DFT results

With r2SCAN, we obtain for SrSnS₂ in P2₁/m (remark: doubtful) an ε(0) of 32.0.
Calculations on Ba₂ScLiO₄ in P4/mmm with PBEsol yield an ε(0) of 26.3.
With PBEsol, we obtain for Cs₂BaZn₂Se₄ in C2/m an ε(0) of 10.8.
With PBEsol, we obtain for NaK₂Br₃ in I4/mmm (on the lattice of NaK2Cl3) an ε(0) of 5.3.
With r2SCAN, we obtain for LiGaSeS in I2₁2₁2₁ an ε(0) of 7.7.
With PBEsol, we obtain for ScCa₂BiO₆ in R3 an ε(0) of 17.2.
With r2SCAN, we obtain for SrHfO3 in C2/m an ε(0) of 12.3. Experimentally, SrHfO3 (Pnma) has a static permittivity of 19 (approximate value).
Calculations on LiIrS₂ in R-3m with r2SCAN (remark: doubtful: two programs disagree under PBEsol) yield an ε(0) of 39.0.
Calculations on K₂CdSnS₄ in I-42m (+1.5% biaxial strain in the (110) plane) with r2SCAN yield an ε(0) of 8.7.
With PBEsol, we obtain for Cs₂HfCl₄Br₂ in C2/m (+2% biaxial strain in the (100) plane) an ε(0) of 8.1.
Calculations on In₂GaAuO₆ in P-1 (on the lattice of ScIn2AuO6) with PBEsol yield an ε(0) of 23.4.
With SOGGA, we obtain for CaSF in C2/m an ε(0) of 8.9.
With PBEsol, we obtain for CdZnGeO4 in Imma (remark: doubtful) an ε(0) of 18.1.
Calculations on LaLu₃Se₄F₄ in Imm2 with r2SCAN yield an ε(0) of 24.8.
Calculations on Na₂CdSiSe₄ in I-42m with PBEsol yield an ε(0) of 14.5.
With PBEsol, we obtain for Al₃GaSi₂O₁₀ in Pnn2 an ε(0) of 7.9.